1. C4H4CuN3O3 (Pnma): r2SCAN+rVV10 total magnetic moment per atom 0.00 μ_B/atom
2. Zr-W-Mn compound Zr$_3$WMn$_8$ (P1): r2SCAN total magnetic moment per atom 0.04 μ_B/atom
3. YFe$_2$Al$_2$B (yttrium iron aluminum boride) (P4/mmm): r2SCAN total magnetic moment per atom 0.00 μ_B/atom
4. PaCs$_2$I$_5$Cl (I4mm): r2SCAN+rVV10 total magnetic moment per atom 0.00 μ_B/atom
5. CsRbFeBr$_4$ (cesium rubidium iron bromide) (P-1): r2SCAN+U+rVV10 total magnetic moment per atom 0.00 μ_B/atom
6. CsAgOsCl6 (C2, No. 5): r2SCAN+rVV10 total magnetic moment per atom 0.00 μ_B/atom
7. C6H8Cl2CuN2 (C2/m): r2SCAN+rVV10 total magnetic moment per atom 0.00 μ_B/atom
8. Y-Ir-Au compound Y$_5$Ir$_4$Au (P4/mmm): r2SCAN total magnetic moment per atom 0.00 μ_B/atom